Calculated properties

compound & system & theory & remark & Ir-H bond distance [Å] & length of the shortest iridium–iridium bond [Å] & longest Ir-Ir bond distance [Å] \\
\hline
bare Ir(111) surface & surface Ir atom (bonded to H and 9 Ir; level with the adsorbate-free surface's top heavy atom; one of 3 alike) beside the adsorbed product of the step SiHMe3 → SiMe3* + H*, 0.98 nm⁻² coverage & r2SCAN+rVV10 & the product may have lower forms & 1.90 & 2.67 & 2.78 \\